Simulation summary

- rhombohedral ordered Mg0.25Cd0.75Te0.75Se0.25 [#160]: MACE-MPA-0+D3(BJ) (machine-learned potential) energy of formation -0.5 eV/atom
- Pd2AgSn [Fm-3m]: OFR2 (remark: doubtful: it includes the strain energy of another functional's geometry) energy of formation -0.4 eV/atom
- triclinic Tl5In3Zr2Te8 [#1]: SOGGA11 (remark: doubtful: it includes the strain energy of another functional's geometry) energy of formation -0.5 eV/atom
- arsenopyrite-type rhodium diphosphide: rSCAN (remark: doubtful: it includes the strain energy of another functional's geometry) energy of formation -0.7 eV/atom
- cubic BaPdSn [#198]: HSE (remark: doubtful: it includes the strain energy of another functional's geometry) energy of formation -0.9 eV/atom
- tetragonal Ti4SiBi2 [#140]: GGA-PBEsol energy of formation -0.5 eV/atom
- rhombohedral CoAuSn6 [#148]: r²SCAN energy of formation 0.1 eV/atom
- CaMg5InGa [C2/c]: GGA-PBEsol energy of formation -0.2 eV/atom
- monoclinic Sr2CaI6 [#12]: vdW-DF2 energy of formation -2.2 eV/atom
- monoclinic Ba6RuPtPd8Au8 [#3]: r2SCAN+rVV10 energy of formation -0.5 eV/atom
- Sr2AlGeBi [P21/m]: N12 energy of formation -0.4 eV/atom
- monoclinic TiMo2NbTe3Se5 [#6]: r2SCAN+rVV10 energy of formation -0.7 eV/atom